Compound, Space group, Case, Functional, Result
Hf4Pd, I4/mmm, "(1 1 0) facet, 6.8 Å film", BLYP, vacuum work function 3.02 eV
CsMg2Zn2As3, Pmmm, "neutral As interstitial, 32-atom cell, from the pure elements", r2SCAN, defect formation enthalpy ΔH_f 2.01 eV
Ag3Sn, I4/mmm, "Zn dopant on an Ag site (site 1 of 2), 1 in 24", LDA, DOS near E_F (about ±0.4 eV) 0.315 states/eV per atom
ZnWN2, P63mc, "Si substituting for N (6-fold site), 25% Si", WC, DOS near E_F (about ±0.4 eV) 0.345 states/eV per atom
Ba2CaAu, R3m, "neutral missing Ba atom (12-fold site), 28-atom cell", HISS, DOS near E_F (about ±0.4 eV) 0.928 states/eV per atom
Ba2MoWO6, Fm-3m, -, PET-OMat-S (machine-learned potential), atomic volume 14.6 Å3/atom
YCo3Cu2, P6/mmm, "neutral missing Y atom, 36-atom cell, from the pure elements", r2SCAN, defect formation enthalpy ΔH_f 3.93 eV
Mg5MnS6, C2/m, "Se dopant on a S site (site 1 of 2), 16.7% Se", HSE06, theoretical maximum gap around the Fermi energy 3.030 eV; theoretical energy gap between occupied and unoccupied states 3.030 eV; net magnetic moment of the simulation cell (spin only) 5 μB; largest on-site spin moment 4.565 μB